DD-r2SCANH gives a vanadium substitutional on zirconium in tetragonal BaZrO$_{3}$ (space group #140) (1 in 8) a theoretical HOMO-LUMO energy gap ΔE$_{HL}$ of 3.954 eV, a net spin magnetization integrated over the cell of 1 μ_B and a highest spin magnetic moment among all atomic sites of 0.876 μ_B.

HSE06 gives a gold substitutional on molybdenum ($\mathrm{Au_{Mo}}$) in beta-MoSi$_{2}$ (space group #180) (1 in 9) a theoretical HOMO-LUMO energy gap ΔE$_{HL}$ of 0.000 eV.

AM05 predicts that Sc substituting for Y (6-fold site) in Y8S7 (space group I4/mmm) (1 in 16) has a theoretical HOMO-LUMO energy gap ΔE$_{HL}$ of 0.000 eV.

B3PW91 gives Au substituting for Hg (site 2 of 2) in CuHg2AlS4 (space group I-4) (1 in 10) a theoretical HOMO-LUMO energy gap ΔE$_{HL}$ of 0.701 eV, a net spin magnetization integrated over the cell of 0.994 μ_B and a highest spin magnetic moment among all atomic sites of 0.229 μ_B.

PBEsol predicts that a neutral Hg vacancy (next to 1 S, 1 Se and 2 Te) in Hg4SSe2Te (space group P1) (32-atom cell) has a theoretical HOMO-LUMO energy gap ΔE$_{HL}$ of 0.000 eV.

revTPSS gives an antimony substitutional on sulfur ($\mathrm{Sb_{S}}$) (site 1 of 8) in trigonal HfZr$_{2}$SnS$_{8}$ (space group #156) (1 in 24) (remark: doubtful: the moment doesn't fit the electron count, so bands are partly filled on this k-mesh) a theoretical HOMO-LUMO energy gap ΔE$_{HL}$ of 0.000 eV.

HSE06 gives a neutral lead self-interstitial ($\mathrm{Pb_{i}}$) in orthorhombic ordered PbS$_{0.875}$Se$_{0.125}$ (space group #65) (32-atom cell) a theoretical HOMO-LUMO energy gap ΔE$_{HL}$ of 0.082 eV.

HSE06 predicts that Cs3IrO4 (space group I4/mmm) has a theoretical HOMO-LUMO energy gap ΔE$_{HL}$ of 1.615 eV and a highest spin magnetic moment among all atomic sites of 0.807 μ_B.

HSE06 gives an iron substitutional on titanium ($\mathrm{Fe_{Ti}}$) (6-fold site) in 413 MAX phase Ti$_{4}$AlN$_{3}$ (4.17% Fe) a theoretical HOMO-LUMO energy gap ΔE$_{HL}$ of 0.000 eV, a net spin magnetization integrated over the cell of 4 μ_B and a highest spin magnetic moment among all atomic sites of 3.559 μ_B.

PBEsol predicts that a phosphorus substitutional on sulfur ($\mathrm{P_{S}}$) (site 3 of 3) in triclinic SrAg$_{2}$GeS$_{3}$Se (space group #1) (1 in 12) has a theoretical HOMO-LUMO energy gap ΔE$_{HL}$ of 0.000 eV.

HISS gives neutral antisite zirconium on the palladium sublattice ($\mathrm{Zr_{Pd}}$) in tetragonal Zr$_{2}$PdS$_{4}$ (space group #141) (28-atom cell) a theoretical HOMO-LUMO energy gap ΔE$_{HL}$ of 0.000 eV.

HSE06 gives a neutral Fe-on-Ca antisite in CaFeTaO5 (space group C2/c) (32-atom cell) a theoretical HOMO-LUMO energy gap ΔE$_{HL}$ of 1.826 eV, a net spin magnetization integrated over the cell of 4 μ_B and a highest spin magnetic moment among all atomic sites of 4.119 μ_B.

HSE06 predicts that a nickel substitutional on arsenic ($\mathrm{Ni_{As}}$) (8-fold site) in monoclinic NbAs$_{2}$ (space group #12) (1 in 24) has a theoretical HOMO-LUMO energy gap ΔE$_{HL}$ of 0.000 eV.

PBEsol predicts that a neutral missing germanium atom ($\mathrm{v_{Ge}}$) (site 1 of 3) in orthorhombic Ge$_{5}$Si$_{2}$ (space group #74) (28-atom cell) has a theoretical HOMO-LUMO energy gap ΔE$_{HL}$ of 0.000 eV.

HSE06 gives a selenium substitutional on phosphorus ($\mathrm{Se_{P}}$) (site 1 of 2) in trigonal Ga$_{3}$PAsSb (space group #156) (1 in 8) a theoretical HOMO-LUMO energy gap ΔE$_{HL}$ of 0.000 eV.

r2SCAN+D3(BJ) predicts that Br substituting for Te in ScSbTe (space group I4/mmm) (1 in 10) has a theoretical HOMO-LUMO energy gap ΔE$_{HL}$ of 0.000 eV.

HSE06 predicts that monoclinic Sr$_{2}$CuP$_{2}$O$_{8}$ (space group #12) (remark: not the ground state) has a theoretical HOMO-LUMO energy gap ΔE$_{HL}$ of 3.670 eV and a highest spin magnetic moment among all atomic sites of 0.770 μ_B.

HSE06 predicts that a neutral Ni vacancy in Li3SbNi2O6 (space group C2/m) (36-atom cell) has a theoretical HOMO-LUMO energy gap ΔE$_{HL}$ of 0.000 eV, a net spin magnetization integrated over the cell of 8 μ_B and a highest spin magnetic moment among all atomic sites of 1.719 μ_B.

PBEsol predicts that H_i^{0} in manganese tungsten oxide (MnWO4) (space group Cmcm) (36 atoms per supercell) (remark: not the ground state) has a theoretical HOMO-LUMO energy gap ΔE$_{HL}$ of 0.364 eV.

r2SCAN predicts that an aluminum substitutional on indium ($\mathrm{Al_{In}}$) in trigonal ordered In$_{0.25}$Ga$_{0.75}$Sb (space group #156) (1 in 4) has a theoretical HOMO-LUMO energy gap ΔE$_{HL}$ of 0.109 eV.

GAM predicts that a gold substitutional on copper ($\mathrm{Au_{Cu}}$) in stannite Cu$_{2}$HgSiTe$_{4}$ (space group #121) (1 in 8) has a theoretical HOMO-LUMO energy gap ΔE$_{HL}$ of 0.000 eV.

LDA gives a neutral missing sulfur atom ($\mathrm{v_{S}}$) (site 1 of 4) in trigonal W$_{2}$S$_{2}$SeTe (space group #156) (36-atom cell) a theoretical HOMO-LUMO energy gap ΔE$_{HL}$ of 0.026 eV.

HSE06 gives a neutral gallium self-interstitial ($\mathrm{Ga_{i}}$) in tetragonal InGa$_{2}$Al$_{3}$P$_{6}$ (space group #115) (24-atom cell) a theoretical HOMO-LUMO energy gap ΔE$_{HL}$ of 0.000 eV.

PBEsol predicts that triclinic ordered Si$_{0.5}$Ge$_{0.1875}$Sn$_{0.3125}$ (space group #1) has a theoretical HOMO-LUMO energy gap ΔE$_{HL}$ of 0.000 eV.

TPSSh predicts that As substituting for S (site 1 of 3) in Ag2CdSiS4 (space group Pmn21) (1 in 16) has a theoretical HOMO-LUMO energy gap ΔE$_{HL}$ of 0.710 eV, a net spin magnetization integrated over the cell of 0.999 μ_B and a highest spin magnetic moment among all atomic sites of 0.285 μ_B.

PBEsol predicts that a neutral missing rubidium atom ($\mathrm{v_{Rb}}$) in tetragonal RbCuCl$_{3}$ (space group #139) (40-atom cell) (remark: doubtful: the moment doesn't fit the electron count, so bands are partly filled on this k-mesh) has a theoretical HOMO-LUMO energy gap ΔE$_{HL}$ of 0.000 eV.

r2SCAN+D4 gives a neutral K-on-Cs antisite (next to 3 Bi and 6 Cs) in Cs5KBi2 (space group P-6m2) (32-atom cell) a theoretical HOMO-LUMO energy gap ΔE$_{HL}$ of 0.131 eV.

HISS+SOC predicts that a vanadium substitutional on niobium in hexagonal Ta$_{5}$Nb$_{2}$N$_{7}$ (space group #187) (12.5% V) has a theoretical HOMO-LUMO energy gap ΔE$_{HL}$ of 0.043 eV.

r2SCAN predicts that Au substituting for Cd (site 1 of 2) in Cd2HgSe3 (space group R3) (1 in 8) has a theoretical HOMO-LUMO energy gap ΔE$_{HL}$ of 0.000 eV.

PBEsol gives a lutetium substitutional on platinum ($\mathrm{Lu_{Pt}}$) in MgAgAs-type TiPtGe (1 in 8) a theoretical HOMO-LUMO energy gap ΔE$_{HL}$ of 0.000 eV.

HSE06 predicts that neutral interstitial hydrogen ($\mathrm{H_{i}}$) in trigonal RbPbSbCl$_{6}$ (space group #149) (27-atom cell) has a theoretical HOMO-LUMO energy gap ΔE$_{HL}$ of 1.923 eV, a net spin magnetization integrated over the cell of 1 μ_B and a highest spin magnetic moment among all atomic sites of 0.513 μ_B.

DD-r2SCANH gives a neutral F interstitial in Mg2CuAs2O8 (space group P-1) (26-atom cell) a theoretical HOMO-LUMO energy gap ΔE$_{HL}$ of 3.451 eV, a net spin magnetization integrated over the cell of 1 μ_B and a highest spin magnetic moment among all atomic sites of 0.802 μ_B.